Simulation summary

Bis(tert-butylimido)bis(dimethylamido)molybdenum adsorbed on amorphous SiO2 with 4.1 OH per nm² (1.45 nm² cell) was studied in transition-state theory on HSE06-D3(BJ)//r2SCAN+rVV10 (remark: not checked against measurements; one patch of a glass that a learned potential made; the slab has a lower form), where its Arrhenius E_des for intact molecular desorption at 250 °C equals 1.34 eV, its log10 of the molecular desorption rate constant in s⁻¹ at 150 °C equals 5.2, its log10 of the molecular desorption rate constant in s⁻¹ at 250 °C equals 8.3, its log10 of the molecular desorption rate constant in s⁻¹ at 350 °C equals 10.3 and its log10 of the molecular desorption rate constant in s⁻¹ at 450 °C equals 11.8.